Computed values

1. Sr2IrNbO6 in P21/c: r2SCAN net magnetic moment μ 0.0 μB per atom
2. W8Os2C7 in R-3m: PBEsol net magnetic moment μ 0.0 μB per atom
3. Cd3C2O5(CO3)2 in C2: r2SCAN net magnetic moment μ 0.0 μB per atom
4. K5Co3O8 in P1: r2SCAN+U net magnetic moment μ 0.0 μB per atom
5. La5Sn4 in Cmce: PBE net magnetic moment μ 0.0 μB per atom
6. SiC (carborundum) in Pmn21: r2SCAN net magnetic moment μ 0.0 μB per atom
7. Ta2Se in P4/nmm: r2SCAN+rVV10 net magnetic moment μ 0.0 μB per atom
8. MgFe5O8 in F-43m: r2SCAN+U net magnetic moment μ 1.1 μB per atom